DFT results

Crystal, Space group, Case, Functional, Remark, Result
bare Ru(0001), -, "thiophene adsorbed, 1.01 nm² cell", r²SCAN+rVV10, -, "change in the cell's dipole moment on adsorption (positive if its positive end points outward) 0.51 e Å; change in work function on adsorption -0.94 eV; zero-point correction to the adsorption energy -0.01 eV; harmonic entropy of adsorption (250 °C, 1 bar) -194 J/(mol K)"
melt-quenched amorphous InGaZnO4 (quench rate 3 K/ps), -, "O atom (bonded to 1 In, 2 Ga and 1 Zn; 2.82 Å from the defect) at an O vacancy (charge 0; the missing O was bonded to 1 In, 1 Ga and 1 Zn; nearest metals Ga at 1.5 Å, Zn at 1.8 Å, In at 1.8 Å, In at 3.4 Å and Zn at 3.4 Å)", DFT-r2SCAN, such values missed their lab check; a learned potential made the glass, quadrupole coupling C_Q of ¹⁷O 2.59 MHz; field-gradient asymmetry η 0.69
(101) face of alpha-cristobalite (SiO2) bearing 4.9 silicon-bonded CH3 groups per square nanometer, -, "N atom (in C2H6N; bonded to 2 C, and to Si of the surface) of reacted Sn(NMe2)4 (split into C7H21N3Sn (with CH3 from the slab, with no bond to the surface) and C2H6N (on Si)), coverage 0.61 per nm²", r²SCAN+rVV10, other products may be lower, shortest bond length N-C 1.44 Å; longest bond length N-C 1.46 Å; bond length N-Si (to the surface) 1.70 Å; height above the adsorbate-free surface's top heavy atom -0.5 Å
monoclinic HfO2, P21/c, "Mn migration by the interstitial mechanism, path: the lowest for long-range travel along one line, charge +2", DFT-PBEsol, a change of spin could lower the barrier; not checked against measurements, migration barrier 3.26 eV; migration volume (positive if pressure raises the barrier) 8.6 Å³
orthorhombic Hf0.5Zr0.5O2(100) film on an amorphous SiO2 substrate, -, O atom (bonded to 2 Hf at 2.11 to 2.27 Å and 2 Zr at 2.15 to 2.22 Å; 2.5 Å from the defect's centre; 5.0 Å into the orthorhombic Hf0.5Zr0.5O2 from the interface) at an O vacancy (charge 0; 5.7 Å into the orthorhombic Hf0.5Zr0.5O2 from the interface) in a stack, PBEsol ΔSCF on HSE06 geometries, atoms' shifts narrowly missed their lab check; one small model of the interface; the alloy is an ordered stand-in, core-level O 1s binding-energy shift (relative to the same atom without the defect) 0.06 eV; initial-state part of the O 1s shift (relative to the same atom without the defect) 0.14 eV; final-state (screening) part of the O 1s shift (relative to the same atom without the defect) -0.08 eV
reactant complex of the gas-phase abstraction Ru(cymene)(tmm) + H → Ru(cyclo[C(CH(CH3)2)CHCHC(CH2)CHCH])(tmm) + H2, -, "doublet; cymene: p-cymene, tmm: trimethylenemethane", r²SCAN-D4//ωB97X-D3(BJ), not checked against measurements, enthalpy at 298 K relative to the separated reactants -0.1 kJ/mol
gaseous MoPhCl5, -, name: pentachloro(phenyl)molybdenum, B2GP-PLYP-D3(BJ)//ωB97X-D3(BJ), not checked against measurements, vertical ionization energy 9.12 eV; adiabatic ionization energy (the cation is rearranged) 6.71 eV; vertical electron affinity 3.76 eV; adiabatic electron affinity 4.11 eV; anion vertical detachment energy 4.16 eV
gaseous Se(OEt)2⁺, -, "doublet, cation of: diethoxoselenium", ωB97X-D3(BJ), -, shortest Se-O distance (center to ligand) 1.688 Å; longest Se-O distance (center to ligand) 1.710 Å; O-Se-O angle 100 degrees
diamond cubic silicon, Fd-3m, "S_Si–Cl_i center, charge 0, spin 1/2, about Cs symmetry, nucleus: S with 2 Si at 2.18 Å, part of the defect, 3.28 Å from the atom with the most spin", DFT-HSE06, the isotropic part lacks core polarization, principal ³³S hyperfine value (smallest in size) 20.6 MHz; principal ³³S hyperfine value (middle in size) 20.6 MHz; principal ³³S hyperfine value (largest in size) 23.4 MHz
EI fragmentation pathway OsS + e⁻ → Os⁺ + S + 2e⁻ (gas phase), -, -, r²SCAN-D4//ωB97X-D3(BJ), "not checked against measurements; includes a large, rough spin-orbit shift", thermochemical threshold energy at 0 K 12.53 eV
bare W(110), -, "O atom (bonded to C, and to W of the surface) of intact adsorbed CO2, coverage 0.88 per nm²", RPBE ΔSCF on r²SCAN+rVV10 geometries, "its lab check passed, but had no case like this; at best metastable, as a reacted form is lower", "core-level O 1s binding energy (from the Fermi level, calibrated to one measured line) 530.73 eV"
pristine copper (111) substrate, -, "S atom (bonded to 2 H, and to Cu of the surface) of intact adsorbed H2S, coverage 1.14 per nm²", PBEsol ΔSCF on r²SCAN+rVV10 geometries, not checked against measurements, "core-level S 2p3/2 binding-energy shift (relative to S bonded to 2 H in gaseous H2S, after adding the adsorbate-free surface's work function) -1.36 eV"
amorphous In-Ga-O with In:Ga = 1:1, -, "In atom (neighbours O at 2.07, 2.12, 2.15, 2.20 and 2.34 Å; nearest metal Ga at 2.93 Å; 2.23 Å from the defect) at an O vacancy (charge +1; the missing O was bonded to 3 In and 1 Ga; nearest metals In at 2.1 Å, In at 2.2 Å, In at 2.5 Å, Ga at 3.2 Å and Ga at 3.2 Å)", HSE06 on r²SCAN geometries, a learned potential made the glass; this form is never the stable one in HSE06, net s spin on the atom (in its PAW sphere) 0.030 electrons; net p spin on the atom (in its PAW sphere) 0.021 electrons; net d spin on the atom (in its PAW sphere) 0.007 electrons
Mo(110) surface with a 1/2 ML (2×1) oxygen overlayer in threefold sites, -, "surface Mo atom (bonded to 2 O and 10 Mo, and to C of the adsorbate; 1.1 Å below the adsorbate-free surface's top heavy atom) beside intact adsorbed HfCp2Me2, coverage 0.89 per nm²", RPBE ΔSCF on r²SCAN+rVV10 geometries, "its lab check passed, but had no case like this; at best metastable, as a reacted form is lower", "core-level Mo 3d5/2 binding energy (from the Fermi level, calibrated to one measured line) 228.30 eV; core-level Mo 3d5/2 binding-energy shift (relative to the substrate's own line) 0.40 eV"